When tetragonal (P42/nmc) ZrO2 (stress-free) is calculated with r2SCAN+rVV10, the pseudocubic lattice parameter, shortest axis is 5.082 Å, the intermediate pseudocubic lattice parameter is 5.082 Å and the longest cell edge in the pseudocubic setting is 5.201 Å. We ran DFT-r2SCAN on Ce-doped tetragonal HfO2 (P42/nmc) with 6.25% of the cation sites substituted (clamped to the polar phase's (111) plane at +1% biaxial strain, in its own lowest orientation, one quasi-random Hf30Ce2O64 cell) (remark: not checked against measurements; the tetragonal cell is distorted, and is tetragonal only on average) and found that its pseudocubic lattice parameter, shortest axis is 5.105 Å, its intermediate pseudocubic lattice parameter is 5.129 Å and its longest cell edge in the pseudocubic setting is 5.254 Å. We ran r2SCAN+rVV10 on monoclinic P21/c HfO2 with 12.5% cation-site Y doping and 3.12% of O sites vacant for charge compensation (stress-free, one quasi-random Hf28Y4O62 cell) and found that its pseudocubic lattice parameter, shortest axis is 5.142 Å, its intermediate pseudocubic lattice parameter is 5.198 Å and its longest cell edge in the pseudocubic setting is 5.297 Å. When Ce-doped tetragonal Hf0.5Zr0.5O2 (P42/nmc) with 9.38% of the cation sites substituted (stress-free, one quasi-random Zr15Hf14Ce3O64 cell) is calculated with DFT-PBEsol, the pseudocubic lattice parameter, shortest axis is 5.089 Å, the intermediate pseudocubic lattice parameter is 5.099 Å and the longest cell edge in the pseudocubic setting is 5.185 Å. When the antipolar Pbca phase of ZrO2 with 6.25% Ti substitution on the cation sublattice (clamped to the polar phase's (001) plane at +1% biaxial strain, in its own lowest orientation, one quasi-random Zr30Ti2O64 cell) is calculated with DFT-r2SCAN (remark: not checked against measurements), the pseudocubic lattice parameter, shortest axis is 4.979 Å, the intermediate pseudocubic lattice parameter is 5.103 Å and the longest cell edge in the pseudocubic setting is 5.341 Å. We ran DFT-r2SCAN on monoclinic Hf0.75Zr0.25O2 (P21/c) with uncompensated O vacancies on 1.56% of O sites (stress-free, one quasi-random Hf24Zr8O63 cell) (remark: not checked against measurements) and found that its pseudocubic lattice parameter, shortest axis is 5.123 Å, its intermediate pseudocubic lattice parameter is 5.194 Å and its longest cell edge in the pseudocubic setting is 5.297 Å. We ran DFT-r2SCAN on antipolar orthorhombic (Pbca) ZrO2 with Ge on 6.25% of the cation sites (clamped to the polar phase's (001) plane at 0% biaxial strain, in its own lowest orientation, one quasi-random Zr30Ge2O64 cell) (remark: not checked against measurements) and found that its pseudocubic lattice parameter, shortest axis is 5.015 Å, its intermediate pseudocubic lattice parameter is 5.053 Å and its longest cell edge in the pseudocubic setting is 5.318 Å. When the antipolar Pbca phase of Hf0.25Zr0.75O2 with 6.25% Ge substitution on the cation sublattice (stress-free, one quasi-random Zr23Hf7Ge2O64 cell) is calculated with DFT-r2SCAN (remark: not checked against measurements), the pseudocubic lattice parameter, shortest axis is 5.029 Å, the intermediate pseudocubic lattice parameter is 5.074 Å and the longest cell edge in the pseudocubic setting is 5.228 Å. When manganese-doped tetragonal Hf0.5Zr0.5O2 (space group P42/nmc) with Mn on 3.12% of its cation sites and compensating vacancies on 1.56% of its O sites (stress-free, one quasi-random Zr16Hf15MnO63 cell) is calculated with DFT-r2SCAN (remark: not checked against measurements), the pseudocubic lattice parameter, shortest axis is 5.081 Å, the intermediate pseudocubic lattice parameter is 5.081 Å and the longest cell edge in the pseudocubic setting is 5.203 Å. When tetragonal (P42/nmc) HfO2 (clamped to the polar phase's (001) plane at 0% biaxial strain, in its own lowest orientation) is calculated with r2SCAN+rVV10 (remark: not checked against measurements), the pseudocubic lattice parameter, shortest axis is 5.019 Å, the intermediate pseudocubic lattice parameter is 5.046 Å and the longest cell edge in the pseudocubic setting is 5.231 Å. When monoclinic (P21/c) Hf0.5Zr0.5O2 with Sc on 6.25% of the cation sites and F on 3.12% of the anion sites (stress-free, one quasi-random Hf15Zr15Sc2O62F2 cell) is calculated with DFT-r2SCAN (remark: not checked against measurements), the pseudocubic lattice parameter, shortest axis is 5.139 Å, the intermediate pseudocubic lattice parameter is 5.192 Å and the longest cell edge in the pseudocubic setting is 5.316 Å. When monoclinic (P21/c) ZrO2 with S on 6.25% of the anion sites (stress-free, Zr32O60S4 cell) is calculated with DFT (LDA) (remark: not checked against measurements), the pseudocubic lattice parameter, shortest axis is 5.133 Å, the intermediate pseudocubic lattice parameter is 5.176 Å and the longest cell edge in the pseudocubic setting is 5.270 Å. We ran r2SCAN+rVV10 on monoclinic (P21/c) Hf0.5Zr0.5O2 with Gd on 12.5% of the cation sites, Ce on 6.25% of the cation sites and compensating vacancies on 3.12% of the O sites (stress-free, one quasi-random Hf13Zr13Gd4Ce2O62 cell) (remark: not checked against measurements) and found that its pseudocubic lattice parameter, shortest axis is 5.198 Å, its intermediate pseudocubic lattice parameter is 5.241 Å and its longest cell edge in the pseudocubic setting is 5.355 Å. When monoclinic P21/c HfO2 with 6.25% cation-site Sr doping and 3.12% of O sites vacant for charge compensation (stress-free, one quasi-random Hf30Sr2O62 cell) is calculated with r2SCAN+rVV10 (remark: not checked against measurements), the pseudocubic lattice parameter, shortest axis is 5.129 Å, the intermediate pseudocubic lattice parameter is 5.187 Å and the longest cell edge in the pseudocubic setting is 5.307 Å. When monoclinic (P21/c) HfO2 with Al on 6.25% of the cation sites and compensating vacancies on 1.56% of the O sites (clamped to the polar phase's (001) plane at -1% biaxial strain, in its own lowest orientation, one quasi-random Hf30Al2O63 cell) is calculated with r2SCAN+rVV10 (remark: not checked against measurements), the pseudocubic lattice parameter, shortest axis is 4.948 Å, the intermediate pseudocubic lattice parameter is 5.171 Å and the longest cell edge in the pseudocubic setting is 5.280 Å. When Hf0.5Zr0.5O2 (monoclinic, P21/c) (clamped to the polar phase's (001) plane at -3% biaxial strain, in its own lowest orientation, one quasi-random Hf16Zr16O64 cell) is calculated with DFT-PBEsol (remark: not checked against measurements), the pseudocubic lattice parameter, shortest axis is 4.883 Å, the intermediate pseudocubic lattice parameter is 5.085 Å and the longest cell edge in the pseudocubic setting is 5.403 Å. We ran DFT-HSE06 on tetragonal (P42/nmc) HfO2 with Sn on 12.5% of the cation sites (stress-free, one quasi-random Hf28Sn4O64 cell) (remark: not checked against measurements; the tetragonal cell is distorted, and is tetragonal only on average) and found that its pseudocubic lattice parameter, shortest axis is 5.071 Å, its intermediate pseudocubic lattice parameter is 5.076 Å and its longest cell edge in the pseudocubic setting is 5.247 Å. When monoclinic P21/c Hf0.5Zr0.5O2 with 3.12% cation-site Mg doping and 1.56% of O sites vacant for charge compensation (clamped to the polar phase's (111) plane at +1% biaxial strain, in its own lowest orientation, one quasi-random Zr16Hf15MgO63 cell) is calculated with DFT (LDA) (remark: not checked against measurements), the pseudocubic lattice parameter, shortest axis is 4.891 Å, the intermediate pseudocubic lattice parameter is 5.025 Å and the longest cell edge in the pseudocubic setting is 5.254 Å. We ran DFT-PBEsol on Ti-doped tetragonal HfO2 (P42/nmc) with 9.38% of the cation sites substituted (stress-free, one quasi-random Hf29Ti3O64 cell) (remark: not checked against measurements; the tetragonal cell is distorted, and is tetragonal only on average) and found that its pseudocubic lattice parameter, shortest axis is 5.028 Å, its intermediate pseudocubic lattice parameter is 5.048 Å and its longest cell edge in the pseudocubic setting is 5.189 Å. We ran DFT (LDA) on vacancy-compensated Ba-doped Pca2₁ HfO2, Ba on 3.12% of cation sites and vacancies on 1.56% of O sites (clamped to the polar phase's (001) plane at 0% biaxial strain, in its own lowest orientation, one quasi-random Hf31BaO63 cell) (remark: not checked against measurements) and found that its pseudocubic lattice parameter, shortest axis is 4.979 Å, its intermediate pseudocubic lattice parameter is 5.023 Å and its longest cell edge in the pseudocubic setting is 5.202 Å. We ran r2SCAN+rVV10 on antipolar orthorhombic (Pbca) Hf0.5Zr0.5O2 with Ca on 3.12% of the cation sites and compensating vacancies on 1.56% of the O sites (clamped to the polar phase's (111) plane at +1% biaxial strain, in its own lowest orientation, one quasi-random Zr16Hf15CaO63 cell) (remark: not checked against measurements) and found that its pseudocubic lattice parameter, shortest axis is 5.052 Å, its intermediate pseudocubic lattice parameter is 5.105 Å and its longest cell edge in the pseudocubic setting is 5.274 Å. When tetragonal (P42/nmc) ZrO2 with Sr on 6.25% of the cation sites and compensating vacancies on 3.12% of the O sites, with the dopants filling adjacent cation planes in turn, normal to the polar phase's c axis (stress-free, Zr30Sr2O62 cell) is calculated with r2SCAN+rVV10 (remark: not checked against measurements; the tetragonal cell is distorted, and is tetragonal only on average), the pseudocubic lattice parameter, shortest axis is 5.130 Å, the intermediate pseudocubic lattice parameter is 5.148 Å and the longest cell edge in the pseudocubic setting is 5.176 Å. When tetragonal (P42/nmc) ZrO2 with Dy on 6.25% of the cation sites and compensating vacancies on 1.56% of the O sites (stress-free, one quasi-random Zr30Dy2O63 cell) is calculated with DFT (LDA) (remark: not checked against measurements), the pseudocubic lattice parameter, shortest axis is 5.046 Å, the intermediate pseudocubic lattice parameter is 5.056 Å and the longest cell edge in the pseudocubic setting is 5.097 Å. When P42/nmc tetragonal Hf0.5Zr0.5O2 containing 6.25% yttrium and 6.25% tantalum on the metal sites (stress-free, one quasi-random Hf14Zr14Y2Ta2O64 cell) is calculated with r2SCAN+rVV10 (remark: not checked against measurements), the pseudocubic lattice parameter, shortest axis is 5.075 Å, the intermediate pseudocubic lattice parameter is 5.082 Å and the longest cell edge in the pseudocubic setting is 5.199 Å.